Within DFT (r2SCAN), Ni₅Pd₂Rh₂ in P-1 is found to have a net magnetic moment of 0.75 μB per atom.

Sn₃Ti₁₃ in Amm2 was studied in DFT (r2SCAN), where its net magnetic moment equals 0.00 μB per atom.

AgAu₂V in P4/mmm was studied in DFT (r2SCAN), where its net magnetic moment equals 0.00 μB per atom.

BaCo₂Ga₅ in Immm was studied in DFT (r2SCAN), where its net magnetic moment equals 0.00 μB per atom.

Within r2SCAN+U, CaFeP2O7 in P-1 is found to have a net magnetic moment of 0.00 μB per atom.

Within DFT (r2SCAN), V4MoS8 in P63/mmc is found to have a net magnetic moment of 0.16 μB per atom.

BrF₂Pu in Cmcm was studied in DFT (r2SCAN), where its net magnetic moment equals 1.25 μB per atom.

double perovskite FeO₆SbSr₂ in P2₁/c was studied in r2SCAN+U, where its net magnetic moment equals 0.00 μB per atom.

Pa2SBr2 in R-3m was studied in r2SCAN+rVV10, where its net magnetic moment equals 0.00 μB per atom.

Within r2SCAN+U, Cl₇Cs₃Pu in Cm is found to have a net magnetic moment of 0.36 μB per atom.

Within r2SCAN+rVV10, Bi₂La₄Sn in I-42d is found to have a net magnetic moment of 0.26 μB per atom.

Cl₂HgV in P-3m1 was studied in r2SCAN+U+rVV10, where its net magnetic moment equals 0.00 μB per atom.

As₂Co₆MgP₂ in Amm2 was studied in DFT (r2SCAN), where its net magnetic moment equals 0.00 μB per atom.

Within DFT (r2SCAN), B₂EuGeO₆ in R-3 is found to have a net magnetic moment of 0.00 μB per atom.

Fe₂F₅·2H₂O in C2/c was studied in r2SCAN+U, where its net magnetic moment equals 0.00 μB per atom. Measurements on Fe2F5(H2O)2 (Imma) find a saturation moment per atom of 0.0654 μB (powder, spontaneous moment, low temperature, magnetization).

CrFe7 in Fm-3m was studied in DFT (r2SCAN), where its net magnetic moment equals 1.93 μB per atom.